formula, case, method, remark, result
amorphous Si3N4 terminated with 4.3 F atoms and 4.3 NH groups per nm², "etch step (*N)SiF3 + H2O(g) → *NH + SiF3(OH)(g) (H2O breaking the last Si-N back bond; once the site has reacted with 2 HF), at the Si atom initially coordinated to three F at 1.57, 1.57 and 1.58 Å and one N at 1.68 Å, breaking the 1.68 Å bond, 1.16 nm² supercell", rev-vdW-DF2//r2SCAN+rVV10, "r2SCAN+rVV10 missed its lab check on barriers; a higher saddle may lie on the way; its edge-sharing tetrahedra may be unusually reactive; one patch of a glass that a learned potential made; one site of one small amorphous model; the reference surface relaxed to a lower form; the surface is metastable, as it has a lower form", intrinsic activation barrier (referenced to the adsorbed reactants) 1.27 eV; barrier height relative to the separated reactants 0.63 eV; activation energy of the reverse reaction starting from the adsorbed products 1.07 eV
bare Cu(111), "reaction BuNH2 → C4H10N* + H* (by C-H scission; BuNH2 = butylamine), 0.88 nm² cell", r2SCAN+rVV10, this method missed its lab check on barriers, ΔE‡ (from the adsorbed state) 1.31 eV; TS energy relative to separated reactants 0.08 eV
hydroxylated α-cristobalite SiO2(101) with 4.9 single silanols per nm², "reaction O-Hf(C5H5)(NMe2)2* + H2O2 → O-Hf(C5H5)(NMe2)(OOH)* + HNMe2 (co-reactant's ligand exchange; following O-H* + HfCp(NMe2)3 → O-Hf(C5H5)(NMe2)2* + HNMe2; the grafted Hf is bonded to one O of the surface), surface cell area 1.63 nm²", r2SCAN+rVV10, this method missed its lab check on barriers; a barrierless path may exist, "transition-state energy relative to the adsorbed state 0.28 eV; transition state energy with respect to the isolated reactants -0.53 eV; reverse reaction barrier relative to the adsorbed product state 0.76 eV; max(Ej − Ei) over all states i and later states j of the reaction path, including the desorbed state 0.70 eV"
a-HfO2 (6.7 OH/nm²), "reaction O-H* + Ru(PhEt)(Et-chd) → O-Ru(Et-chd)(PhEt·H)* (Ru(PhEt)(Et-chd) = (1-ethyl-1,4-cyclohexadiene)(ethylbenzene)ruthenium), 1.19 nm² surface unit cell", rev-vdW-DF2//r2SCAN+rVV10, r2SCAN+rVV10 missed its lab check on barriers; a lower path may exist; crowded by its periodic images; one patch of a glass that a learned potential made, ΔE‡ (from the adsorbed state) 1.98 eV; TS energy relative to separated reactants 0.83 eV
otherwise clean Si(001)-2×1, "reaction SiH2Cl* → SiHCl* + H* (decomposition of an adsorbed fragment; the group's H moves to a surface Si atom that is three or more bonds from its site, and its Si atom bonds to a surface Si atom that is two bonds from its site) at the two atoms of one dimer (Si-SiH2Cl and Si-Cl), 2.36 nm² cell", RPBE//r2SCAN+rVV10, r2SCAN+rVV10 missed its lab check on barriers; a bare dimer is flat rather than buckled in some state; a spin crossing wasn't calculated, E_act 1.16 eV; backward reaction barrier 1.38 eV
"hydroxylated wurtzite ZnO(0001), with 5.6 bridging OH per nm²", "reaction O-H* + HfCl4 → O-HfCl3* + HCl, 1.08 nm² cell", ωB97M-V//r2SCAN+rVV10, r2SCAN+rVV10 missed its lab check on barriers; includes a rearrangement of the surface; other bonds change too; the polar slab has an unscreened field, ΔE‡ (from the adsorbed state) 0.93 eV
clean Ge(001)-(2×1) apart from the reaction site, "reaction H* + H* → H2(g) (recombinative desorption) at neighbouring atoms of two dimers in one row (Ge-H and Ge-H), surface cell area 2.56 nm²", RPBE//r2SCAN+rVV10, r2SCAN+rVV10 missed its lab check on barriers, E_act 1.30 eV; reverse reaction barrier relative to the adsorbed product state 0.81 eV
a-Al2O3 (7.2 OH/nm²), "reaction O-H* + Ru(EtCp)(dmpd) → O-Ru(dmpd)* + EtCpH (Ru(EtCp)(dmpd) = (2,4-dimethylpentadienyl)(ethylcyclopentadienyl)ruthenium), 1.11 nm² surface unit cell", optB88-vdW//r2SCAN+rVV10, r2SCAN+rVV10 missed its lab check on barriers; crowded by its periodic images; one patch of a glass that a learned potential made; the slab has a lower form, ΔE‡ (from the adsorbed state) 1.62 eV; TS energy relative to separated reactants 0.19 eV
Si(001)-(2×1):Cl at an in-plane strain of +1.5%, "reaction C (second layer) + Si (top layer) → C (top layer) + Si (second layer) (direct exchange between the top two layers; the two bonded atoms swap places directly, with no adatom or vacancy to help), surface cell area 2.44 nm²", RPBE//r2SCAN+rVV10, not checked against measurements, E_act 2.88 eV; activation energy of the reverse reaction starting from an intermediate 1.68 eV
"bare NiSi(010), in the setting Pnma, whose b is the shortest axis", "reaction aniline → NHPh* + H* (by N-H scission), 1.13 nm² cell", optB88-vdW//r2SCAN+rVV10, r2SCAN+rVV10 missed its lab check on barriers; the slab has a lower form, ΔE‡ (from the adsorbed state) 0.94 eV; TS energy relative to separated reactants -0.88 eV
W(110) (clean surface), "reaction AlEt3 → C6H14Al* + H* (by C-H scission; AlEt3 = triethylaluminium), 1.13 nm² surface unit cell", RPBE//r2SCAN+rVV10, "r2SCAN+rVV10 missed its lab check on barriers; a lower path may exist; a lower, reacted state exists", ΔE‡ (from the adsorbed state) 0.38 eV
bare (110) face of InP, "reaction SiH4(g) → SiH3* + H* (dissociative adsorption; SiH3 goes to the P atom and H to the In atom) at two bonded surface atoms (bare In and bare P), 1.47 nm² surface cell", rev-vdW-DF2//r2SCAN+rVV10, r2SCAN+rVV10 missed its lab check on barriers, "transition-state energy above the adsorbed reactants 1.21 eV; ETS relative to the separated reactants 0.88 eV; ΔE‡_rev 1.52 eV; maximum cumulative rise in energy from any state to a later one on the reaction profile, net of any dips 1.21 eV"
Cu2O(100) slab with 5.6 bridge-bonded OH per nm² (native Cu oxide model), "reaction Mo(NMe2)4 → Mo(NMe2)3* + NMe2* (with further changes of bonds; Mo(NMe2)4 = tetrakis(dimethylamido)molybdenum), 1.43 nm² surface unit cell", optB88-vdW//r2SCAN+rVV10, r2SCAN+rVV10 missed its lab check on barriers; a lower path may exist; its electronic state is in doubt, ΔE‡ (from the adsorbed state) 0.80 eV; TS energy relative to separated reactants -0.36 eV
Si(001) surface with a 2×1 surface unit cell and H termination, "reaction H* + H* → H2(g) (recombinative desorption) at the two atoms of one dimer (Si-H and Ge-H), surface cell area 2.36 nm²", rev-vdW-DF2//r2SCAN+rVV10, r2SCAN+rVV10 missed its lab check on barriers; a higher saddle may lie on the way; other bonds change too; the surface rearranged as it relaxed, E_act 2.07 eV; reverse reaction barrier relative to the adsorbed product state 0.61 eV
"AlN(0001) with 0.75 ML NH2 and 0.25 ML NH3 on the surface Al atoms, after the reaction N-H* + MoF6 → N-MoF5* + HF", "reaction MoF5* + H2 → MoHF4* + HF, 1.00 nm² surface unit cell", r2SCAN+rVV10, not checked against measurements; a lower path may exist; the polar slab has an unscreened field; the precursor's own reaction is doubtful; the reference surface relaxed to a lower form, ΔE‡ (from the adsorbed state) 1.23 eV; TS energy relative to separated reactants 1.14 eV
H/GaN(0001), "reaction NH2(g) + H* → NH3(g) (abstraction by a radical) at a surface Ga atom, three-quarters of the surface atoms H-terminated, A = 1.05 nm² per cell", HSE06-D3(BJ)//r2SCAN+rVV10, r2SCAN+rVV10 missed its lab check on barriers, "transition-state energy relative to the adsorbed state 0.02 eV; transition state energy with respect to the isolated reactants -1.65 eV; reverse reaction barrier relative to the adsorbed product state 1.60 eV; max(Ej − Ei) over all states i and later states j of the reaction path, including the desorbed state 1.97 eV"
clean (111) surface of Rh, "reaction CoCp(CO)2 → Co(C5H5)(CO)* + CO* (dissociative adsorption), surface cell area 0.99 nm²", rev-vdW-DF2//r2SCAN+rVV10, r2SCAN+rVV10 missed its lab check on barriers; its electronic state is in doubt; r2SCAN+rVV10's magnetism here may be an artefact, transition-state energy relative to the adsorbed state 0.06 eV; transition state energy with respect to the isolated reactants -2.76 eV; backward reaction barrier 0.67 eV
Mo(110) (clean surface), "reaction Mo(MeCp)(CO)2(NO) → O* + C8H7MoNO2* (Mo(MeCp)(CO)2(NO) = dicarbonyl(methylcyclopentadienyl)(nitrosyl)molybdenum), 1.12 nm² surface unit cell", r2SCAN+rVV10, this method missed its lab check on barriers; the adsorbed molecule has a nearly broken bond, ΔE‡ (from the adsorbed state) 0.05 eV
non-crystalline InGaZnO4, "reaction In-O + H2O → In-OH + H-O of one molecule with one In-O bond, bond with min. ETS among those tested", r2SCAN on r2SCAN+rVV10 geometries, "barely checked against measurements; a learned potential made the glass; probably about 0.2 eV too low, to judge by coupled cluster on molecules; the search is unsure in glasses with a metal; the molecule may have easier ways to react; the attacked bond doesn't fully break; includes the molecule's move from another atom, where it may react more easily", energy barrier relative to the most stable pre-reaction complex at the bond 0.11 eV
non-crystalline SiCN hydrogenated to 39 at.% H (cell formula Si36N22C28H54), "reaction Si-H + H2O → Si-OH + H2 of one molecule with one Si-H bond, bond with min. ETS among those tested", PBE0-D3(BJ) on r2SCAN+rVV10 geometries, "barely checked against measurements; the glass is a bond-switching model; probably about 0.2 eV too low, to judge by coupled cluster on molecules", energy barrier relative to the most stable pre-reaction complex at the bond 1.67 eV
"H-covered Si0.75Ge0.25(001)-2×1, strained to the lattice of Si (−1.0%)", "reaction H* + H* → H2(g) (recombinative desorption) at the two atoms of one dimer (Si-H and Ge-H), 2.36 nm² cell", rev-vdW-DF2//r2SCAN+rVV10, r2SCAN+rVV10 missed its lab check on barriers; a higher saddle may lie on the way; one random arrangement of the alloy; other bonds change too; the surface rearranged as it relaxed, E_act 2.05 eV; reverse reaction barrier relative to the adsorbed product state 0.65 eV
"hydrogenated amorphous silicon carbide (a-SiC:H, 42 at.% H, Si40C44H60 cell)", "reaction Si-H + HCl → Si-Cl + H2 of one molecule with one Si-H bond, bond with min. ETS among those tested", r2SCAN on r2SCAN+rVV10 geometries, "barely checked against measurements; the glass is a bond-switching model; probably about 0.2 eV too low, to judge by coupled cluster on molecules", energy barrier relative to the most stable pre-reaction complex at the bond 0.65 eV
amorphous Hf2Si2O5N2, "reaction Hf-N + H2O → Hf-OH + H-N of one molecule with one Hf-N bond, at one 2.08 Å bond picked as typical, with the attacked Hf bonded to 5 O and 2 N, and the leaving N to 1 Si and 2 Hf at angles of 106° and 122° to the bond", r2SCAN on r2SCAN+rVV10 geometries, "barely checked against measurements; a learned potential made the glass; other bonds change too; probably about 0.2 eV too low, to judge by coupled cluster on molecules; the search is unsure in glasses with a metal; includes the molecule's move from another atom, where it may react more easily; the attacked bond doesn't fully break", energy barrier relative to the most stable pre-reaction complex at the bond 1.66 eV
bare TiN(100), "reaction SiH3(nBu) → SiH2(nBu)* + H* (SiH3(nBu) = butylsilane), 1.16 nm² cell", optB88-vdW//r2SCAN+rVV10, r2SCAN+rVV10 missed its lab check on barriers, ΔE‡ (from the adsorbed state) 0.93 eV; TS energy relative to separated reactants -0.07 eV
non-crystalline SiBCN with 8 atom % H (represented by Si28B24N54C8H10), "reaction B-N + H2 → B-H + H-N of one molecule with one B-N bond, bond with min. ETS among those tested", r2SCAN on r2SCAN+rVV10 geometries, "barely checked against measurements; the glass is a bond-switching model; this glass's gap and easiest reactions may be those of defects; probably about 0.2 eV too low, to judge by coupled cluster on molecules", energy barrier relative to the most stable pre-reaction complex at the bond 0.81 eV